Calculated properties

According to PBE, trigonal ordered Mg0.5Zn0.5O (P3m1) has a lattice constant a of 3.298 Å, a lattice constant c of 5.204 Å, a density of 4.122 g/cm³ and a mean distance to the nearest neighbour of 1.995 Å.

According to PBE, rhombohedral ordered CoGe0.25Si0.75 (R3) (-0.75% isotropic strain within the (0001) plane) has a strain normal to the (0001) plane of 0.599 %.